DFT results

1. Cu2O(100) with 5.6×10¹⁴ cm⁻² bridging OH (copper native oxide model), reaction Hf(NMe2)4 → Hf(NMe2)3* + NMe2* (Hf(NMe2)4 = tetrakis(dimethylamido)hafnium) at a full inhibitor layer of aniline (bound by aniline + OH* → C6H6N* + H2O; 4.2 per nm²), surface cell area 1.43 nm², p = 10 Pa: transition-state theory on r2SCAN+rVV10 (remark: not checked against measurements; from a constrained structure, not a true saddle; with estimated vibrations) log10 of the prefactor of the reaction from the adsorbed state in s⁻¹ (250 °C) 9.9, log10 of the rate constant of the reaction from the adsorbed state in s⁻¹ (250 °C) -38.4
2. Hf2Si in I4/mcm, interstitial Cl: DFT-r2SCAN relaxation volume (192-site supercell) 19.7 Å³, distance from the defect atom to the nearest Hf atom 2.29 Å
3. bare (110) face of tungsten, reaction Ru(EtCp)2 → C14H17Ru* + H* (by C-H scission; Ru(EtCp)2 = bis(ethylcyclopentadienyl)ruthenium) at a full inhibitor layer of butylphosphonic acid (bound by BuPO3H2 → PC4H10O3* + ½ H2; 5.4 per nm²), less one molecule per cell,, surface cell area 1.48 nm², p = 10 Pa: transition-state theory on optB88-vdW//r2SCAN+rVV10 (remark: not checked against measurements; an unconfirmed saddle; assumes that the H is carried off; the reference layer relaxed to a lower form; with estimated vibrations) log10 of the net rate per site in s⁻¹, ignoring competing reactions (150 °C) -15.0, log10 of the net rate per site in s⁻¹, ignoring competing reactions (250 °C) -12.5, log10 of the net rate per site in s⁻¹, ignoring competing reactions (350 °C) -10.7
4. amorphous Si3N4 with 4.3 NH2 and 4.3 NH per nm², surface Si atom (bonded to 3 N, and to F of the adsorbate; 1.8 Å below the adsorbate-free surface's top heavy atom; Si-N 1.73 to 1.76 Å, Si-adsorbate F 1.61 Å) beside reacted F2 (split into 2 × F (on Si)), coverage 0.86 per nm²: r2SCAN on r2SCAN+rVV10 geometries (remark: one small patch, and a learned potential made the glass; the surface is metastable, as it has a lower form; other products may be lower) Bader charge of Si (ground state) 3.10 e, Bader charge of Si (with the core hole, counting its charge) 3.05 e
5. cubic Ir in No. 225, Hf solute atom at an Ir lattice site, coherent TB on (111),: PBEsol on r2SCAN geometries (remark: not checked against measurements; the reference site may not be converged) segregation energy (on the site nearest the fault plane, negative if bound) -0.106 eV, segregation energy (on the lowest site near the fault, negative if bound) -0.168 eV
6. low-density amorphous InGaZnO4 (5.53 g/cm³), H atom (of a hydroxyl; nearest O at 0.972 and 2.37 Å; its O has In at 2.13 Å (which has 6 O), In at 2.13 Å (5 O)) at interstitial H (charge +1; as a hydroxyl; nearest metals In at 2.6 Å, In at 2.7 Å, Zn at 2.8 Å, Zn at 3.0 Å and In at 3.1 Å): HSE06 on r2SCAN geometries (remark: such values missed their lab check, which had only other elements; a learned potential made the glass) quadrupole coupling C_Q of ²H 0.282 MHz, field-gradient asymmetry η 0.06
7. α-Al2O3 in No. 167, antimony at the aluminum position, charge state +2, free-carrier scattering neglected, defect concentration 1 × 10²⁰ cm⁻³, directionally averaged: PBEsol (partly with r2SCAN force constants) + T-matrix and Boltzmann transport (remark: the same calculation in r2SCAN missed its lab check on dopants that give free carriers; the defect's scattering is probably a little low) lattice thermal conductivity at 300 K (free paths limited by boundaries to 20 nm) 10.3 W/(m K), lattice thermal conductivity at 300 K (free paths limited by boundaries to 100 nm) 15.6 W/(m K), lattice thermal conductivity at 300 K (free paths limited by boundaries to 1000 nm) 22.2 W/(m K)
8. theta-TaN in P-6m2, Sn on Ta's site: DFT-PBEsol (remark: a doubtful electronic state; not checked against measurements) lowest principal value of the elastic dipole (positive if it expands the crystal) 7.3 eV, middle principal value of the elastic dipole (positive if it expands the crystal) 7.3 eV, highest principal value of the elastic dipole (positive if it expands the crystal) 17.1 eV